RPBE//r2SCAN+rVV10 run on H-covered Si(110), reaction H* + H* → H2(g) (recombinative desorption) at two top atoms that surface each other across a trough (Si-H and Ge-H), 1.25 nm² cell (remark: not checked against measurements) finished: reaction energy to the separated products = 1.73 eV, reaction energy with products still adsorbed = 1.74 eV, desorption energy of the volatile product = 0.00 eV
r2SCAN with a full core hole run on amorphous In-Ga-Zn oxide (In:Ga:Zn = 2:1:2), O atom (neighbours Zn at 1.85 Å (which has 4 O), Zn at 1.90 Å (4 O), In at 2.11 Å (5 O)), defect-free, quenched sample 4, 1 eV broadening, energy scale calibrated to ZnO's measured peak (remark: not checked against measurements; a learned potential made the glass) finished: O K-edge XAS peak cross-section (1st of 3 peaks) = 1.10 Mb, σ_abs at O K-edge peak 2 of 3 = 0.70 Mb, oxygen K-edge X-ray absorption cross section at peak 3 of 3 = 0.46 Mb
harmonic transition-state theory on r2SCAN+rVV10//rev-vdW-DF2 run on cyclo[C(O)CH₂CHCHCHCHCHCH]_ads → cyclo[C(O)CHCHCHCHCHCHCH]_ads + H_ads at the copper (111) surface (remark: the same calculation in rev-vdW-DF2 missed its lab check on barriers) finished: log10(k_1/s⁻¹), forward step, T = 200 °C = 2.7, log10(k_1/s⁻¹), forward step, T = 300 °C = 4.6, log10(k_1/s⁻¹), forward step, T = 400 °C = 6.0, 300 °C reverse rate constant per site at unit coverages, log10(k/s⁻¹) = 3.7, log10 of the reactive sticking probability at 300 °C = 0.0
ωB97M(2)//PBE0-D3(BJ) run on gas-phase reaction SnCl3(iPr-amd) → SnCl3 + iPr-amd, iPr-amd: N,N'-diisopropylacetamidinato (remark: not checked against measurements) finished: bond dissociation enthalpy at 298 K = 342.9 kJ/mol
r2SCAN+rVV10 run on tetragonal (P42/nmc) HfO2 with Si on 3.12% of the cation sites and Ti on 3.12% of the cation sites, stress-free, one quasi-random Hf30SiTiO64 cell (remark: not checked against measurements; the tetragonal cell is distorted, and is tetragonal only on average) finished: orientationally averaged ε_∞ = 4.74
r2SCAN run on B-tantalum(V) oxide, Pd interstitial defect (remark: this charge state isn't settled) finished: QTAIM charge of the Pd atom with the defect in the +2 charge state = 1.02 e
PBEsol run on α-cristobalite SiO₂(101) surface with 4.9 single silanol groups per nm², band of the skeletal bend at N bonded to two C and Si (mixed with the skeletal bend at Si bonded to two C, N and O; one mode per cell) at the reacting site after the step O-H* + SiMe2(NMe2)2 → O-SiMe2(NMe2)* + HNMe2, cell area 1.6 nm² (remark: such values missed their lab check in r2SCAN+rVV10; the product may have lower forms; less sure, as it couples to atoms that were held) finished: ω_harm = 420 cm^-1
ωB97M-V//ωB97X-D3(BJ) run on the gas-phase reaction HfI4 + Si(OCH3)(OSiH3)3 → Hf(OSi(OSiH3)3)I3 + CH3I, second reactant: a molecular model of a methoxy group; surface modeled: silica (remark: another of the model's groups binds in the highest saddle, which may lie too low) finished: Eckart tunneling correction factor for the highest transition state at 100 °C = 1.3, Eckart tunneling correction factor for the highest transition state at 200 °C = 1.1, Eckart tunneling correction factor for the highest transition state at 300 °C = 1.1, Eckart tunneling correction factor for the highest transition state at 400 °C = 1.1
rev-vdW-DF2 run on bare monoclinic ZrO₂(1̄11) substrate, ordered monolayer of the thiol C4H10S (R-SH → RS* + H*, R = butyl, H* on a surface anion), 4.51 × 10¹⁴ molecules/cm², 2 per cell (remark: not checked against measurements; protons moved, so the layer isn't quite the equation's product) finished: ΔE_rxn per molecule (vs uncoated surface + gas, negative if favourable) = -1.32 eV, area-normalized reaction energy with respect to the uncoated substrate and the vapor (negative values favorable) = -5.9 eV/nm²
r2SCAN-D4//ωB97X-D3(BJ) run on the gas-phase dissociative electron attachment e⁻ + SiMe2(OH)2 → SiMe(OH)2⁻ + CH3 (remark: not checked against measurements) finished: minimum energy thermochemically required for the reaction at 0 K = 2.87 eV
PBE0-D3(BJ)//ωB97X-D3(BJ) run on gaseous InMe2(vinyl), name: dimethyl(vinyl)indium (remark: not checked against measurements) finished: vertical IE = 8.85 eV, adiabatic IP = 7.98 eV, EA_adiab = 0.35 eV, vertical detachment energy of the anion = 1.07 eV
r2SCAN + defect scattering theory run on trimolybdenum silicide (Mo₃Si) [Pm3̄n], Ni substitutional on Si (remark: not checked against measurements) finished: Δρ_0/c in the dilute limit = 11.2 μΩ cm per at.%
DD-PBE0 run on interstitial O in amorphous InGaZnO4 (cooled at 3 K/ps), at a site where it rests at charge 0 as a peroxide ion, with O bonded to Ga at 1.93 Å, Ga at 1.94 Å, and O bonded to In at 2.25 Å, Zn at 2.38 Å (remark: a learned potential made the glass; not checked against measurements, and a related check on crystals missed; a single hole may be bound too weakly; one site in one model) finished: effective two-electron correlation energy (U_eff) = -0.58 eV
LAK on r2SCAN geometries run on amorphous InZnO_x (In/Zn = 1/2), O atom (bonded to 2 In and 2 Zn; 3.63 Å from the defect) at an O vacancy holding two H (charge +2; as one H on metal and a hydroxyl; the missing O was bonded to 2 In and 2 Zn; nearest metals Zn at 1.9 Å, In at 2.0 Å, In at 2.3 Å, Zn at 3.0 Å and Zn at 3.5 Å) (remark: such values missed their lab check; a learned potential made the glass) finished: ¹⁷O quadrupole coupling constant (C_Q) = 2.25 MHz
r2SCAN+rVV10 run on 0°-aligned MoSe₂ homobilayer with a lateral offset midway between those of AbA BcB and AbA CaC stacking, atomic planes listed from the bottom, A/B/C for anions and a/b/c for cations (remark: not checked against measurements) finished: ΔE relative to AbA BcB stacking = 15.13 meV per unit cell, interlayer distance between facing atomic planes = 3.370 Å
ωB97M-V//ωB97X-D3(BJ) run on the gas-phase dissociative ionization e⁻ + Ge(NHMe)(NEtMe) → Ge(NHMe)⁺ + NEtMe + 2 e⁻ (remark: not checked against measurements) finished: minimum energy thermochemically required for the reaction at 0 K = 9.58 eV
r2SCAN run on amorphous InGaZnO_x (In/Ga/Zn molar ratio 5/1/6), Zn atom (with a share of the trapped electrons; neighbours O at 1.96, 1.98 and 2.01 Å; nearest metal Zn at 2.39 Å; 6.14 Å from the defect) at interstitial H (charge -1; as a hydroxyl; nearest metals Zn at 2.3 Å, Zn at 2.4 Å, Zn at 2.8 Å, Zn at 2.8 Å and In at 2.8 Å) (remark: a learned potential made the glass; it may ionize in a larger cell; metals trap two of the electrons, and in HSE06 such forms are almost never as stable as charge +1; includes a lasting rearrangement of the glass) finished: defect-induced increase in the s-electron population of the atom's sphere = 0.06
HSE06 run on zinc-blende ZnS [F-43m], interstitial H, in the lowest form on its migration path (remark: not checked against measurements) finished: ΔV_rel (q = -1, E_F = E_V) = 3.8 Å^3, relaxation volume ΔV_rel of the -1 charge state, Fermi energy at the conduction band edge = -6.3 Å^3
r2SCAN (VASP) run on SiC [P63mc], Si on C's site at the stacking fault (4,1) on (0001), 4H polytype, Zhdanov numbers counted towards the Si face, charge 0 (remark: not checked against measurements) finished: ΔE_seg = E(site nearest fault plane) − E(bulk cubic site) = 0.022 eV, minimum segregation energy over sites near the fault (with respect to the cubic site in the bulk, negative for attraction) = -0.005 eV
LAK on r2SCAN geometries run on amorphous InGaO_x (In/Ga = 1/1), nearest metal to an H on metal at an O vacancy holding two H (charge +2) (remark: such values missed their lab check; a learned potential made the glass; some sites aren't minima in HSE06) finished: gallium-71 quadrupolar coupling magnitude C_Q averaged across 4 sites where the atom is gallium = 19.6 MHz, ⁷¹Ga QCC magnitude (C_Q), min. of 4 sites where the metal is Ga = 14.0 MHz, ⁷¹Ga nuclear quadrupole coupling constant C_Q (largest absolute value, 4 sites with Ga in that position) = 24.4 MHz, std. dev. (1σ) of abs(C_Q) for ⁷¹Ga over 4 sites where the atom is Ga = 5.6 MHz
transition-state theory on r2SCAN+rVV10 (no better than guessing on published processes) run on bare W(110) versus amorphous SiO2 with 4.1 OH per nm², initial uptake of (cyclopentadienyl)tris(dimethylamido)hafnium after the inhibitor butyl(dimethylamino)dimethylsilane (100 Pa; a layer with a one-molecule gap in each cell wherever it stays), precursor at 10 Pa (remark: this method missed its lab check on sticking probabilities; first steps on ideal surfaces, not a film's selectivity; one patch of a glass that a learned potential made; the slab has a lower form; this approach missed its lab check on selectivity; uptake on SiO2 may be too high; uptake on W(110) is rough) finished: log10 of the uptake rate ratio of W(110) to SiO₂ at 150 °C = -1.2, log10 of the uptake rate ratio of W(110) to SiO₂ at 250 °C = -2.2, log10 of the uptake rate ratio of W(110) to SiO₂ at 350 °C = -2.4
r2SCAN+rVV10 run on bare (001) surface of monoclinic HfO₂, etch step COF2(g) → COF (on 1 Hf and 1 O) + F (on 2 Hf) (COF2 breaking its C-F bond), 1.06 nm² surface cell (remark: the surface is metastable, as it has a lower form) finished: zero-point energy change upon adsorption prior to reaction = 0.05 eV, zero-point energy correction to the reaction energy, from separated reactants to product = 0.07 eV
harmonic transition-state theory on r2SCAN+rVV10//rev-vdW-DF2 run on the reaction Ta(NH)I* → Ta(NH)* + I* on N-terminated ε-TaN(10-11) (remark: the same calculation in rev-vdW-DF2 missed its lab check on barriers) finished: log10(k_1/s⁻¹), forward step, T = 200 °C = 9.6, log10(k_1/s⁻¹), forward step, T = 300 °C = 10.1, log10(k_1/s⁻¹), forward step, T = 400 °C = 10.5, 300 °C reverse rate constant per site at unit coverages, log10(k/s⁻¹) = 10.9
r2SCAN with a full core hole run on amorphous InGaZnO_x (In/Ga/Zn molar ratio 4/2/3), O atom (neighbours Ga at 1.87 Å (which has 4 O), In at 2.13 Å (4 O), In at 2.16 Å (5 O); 2.76 Å from the defect) at an O vacancy (charge 0; the missing O was bonded to 1 In, 1 Ga and 2 Zn; nearest metals Ga at 1.7 Å, Zn at 1.9 Å, Zn at 2.0 Å, In at 2.9 Å and Ga at 3.2 Å), broadening = 1 eV, energy calibrated to expt. ZnO peak (remark: not checked against measurements; a learned potential made the glass) finished: O K-edge XAS peak cross-section (1st of 3 peaks) = 0.90 Mb, σ_abs at O K-edge peak 2 of 3 = 0.64 Mb, oxygen K-edge X-ray absorption cross section at peak 3 of 3 = 0.82 Mb
transition-state theory with Eckart tunneling on PBE0-D3(BJ)//ωB97X-D3(BJ) run on gas-phase addition pathway from MoO₂F₂ + SiH₂Cl₂ to MoO(SiH₂ClO)ClF₂ (remark: not checked against measurements; may be far slower at low pressure) finished: log10 k_HPL at 100 °C (k in cm³/molecule/s) = -22.6, log10 k_HPL at 200 °C (k in cm³/molecule/s) = -21.0, log10 k_HPL at 300 °C (k in cm³/molecule/s) = -20.0, log10 k_HPL at 400 °C (k in cm³/molecule/s) = -19.2
r2SCAN run on Al [Fm-3m], H migration by the interstitial mechanism, at the highest saddle for diffusion in three dimensions, H next to 3 Al (remark: rough, from a coarse k-mesh) finished: relaxation volume ΔV_rel = 3.3 Å^3
RPBE run on beta′-AgZn (remark: not checked against measurements) finished: A_FS (sum of spin-up and spin-down) = 36.0 Å⁻², mean Fermi velocity v_F = 14.6 ×10⁵ m/s, Fermi-level DOS per atom = 0.261 states/(eV atom)
r2SCAN-D4//ωB97X-D3(BJ) run on GaBr + F⁺ + 2e⁻ channel in the electron ionization of gas-phase GaFBr (remark: not checked against measurements) finished: minimum energy thermochemically required for the reaction at 0 K = 20.86 eV
DD-PBE0 on HSE06 geometries run on ordered Hf₀.₅Zr₀.₅O₂ [Pc], defect pair of a F substitutional on O and a vacant O site, polar orthorhombic phase, Hf and Zr in alternate (001) planes, charge 0, spin 1/2, on the O site with 2 Hf and 1 Zr at a mean 2.11 Å and the O site with 2 Hf and 2 Zr at a mean 2.19 Å, about C1 symmetry, nucleus: Zr with 7 O at 2.03 to 2.30 Å, 3.56 Å from the atom with the most spin (remark: not checked against measurements) finished: C_Q(⁹¹Zr) = 23.6 MHz
RPBE//r2SCAN+rVV10 run on Ta(110) with 4.9 Cl/nm² on the terrace, etch step *TaCl3 + *Cl → TaCl4(g) (the Ta is an adatom, and takes Cl from the terrace), 1.23 nm² surface cell (remark: not checked against measurements; a higher saddle may lie on the way) finished: activation barrier = 0.47 eV
transition-state theory on optB88-vdW//r2SCAN+rVV10 run on bare Ru(0001), reaction C4H11OSi* + H2O → SiMe3(OMe) + OH* at a full inhibitor layer of methoxytrimethylsilane (bound by SiMe3(OMe) → SiC4H11O* + ½ H2; 2.5 per nm²), 1.57 nm² cell, gas at 10 Pa (remark: r2SCAN+rVV10 missed its lab check on layers' densities and losses; some of the layer's molecules broke further as it was packed) finished: common logarithm of the rate coefficient for the reverse process (per second) at 250 °C = 5.9, Arrhenius activation energy of the gaseous product's desorption step, 250 °C = 0.80 eV, decadic logarithm of the rate constant for release of the gaseous product from the surface in s⁻¹ at 250 °C = 10.7, log10 of the reactive sticking coefficient at 250 °C = -6.2
r2SCAN+rVV10 run on otherwise bare Ge(001)-(2×1), reaction H* + H* → H2(g) (recombinative desorption) at the two atoms of one dimer (Ge-H and Ge-H), 2.56 nm² surface cell (remark: other bonds change too; the surface rearranged as it relaxed) finished: ΔE_ZPE of activation = -0.11 eV, ZPE(separated products) − ZPE(initial state) = -0.13 eV